DFT results

Formula, Space group, Method, Result
ordered Mg₁.₅Zn₄.₅Ga, "Immm, No. 71", r²SCAN, unscreened Drude plasma energy 7.00 eV; lowest unscreened intraband plasma energy over electric-field directions 6.36 eV; energy of the lowest plasmon mode 12.49 eV; −ε′/ε″ (633 nm) 0.88; solar absorptance of an opaque sample 18 %; daylight transmission at 10 nm thickness 12 %
V₅Zn₂C₃, "R3̄m, No. 166", r²SCAN, unscreened Drude plasma energy 2.28 eV; lowest unscreened intraband plasma energy over electric-field directions 1.75 eV; energy of the lowest plasmon mode 13.26 eV; solar absorptance of an opaque sample 44 %; daylight transmission at 10 nm thickness 21 %; width of the hyperbolic frequency range 0.00 eV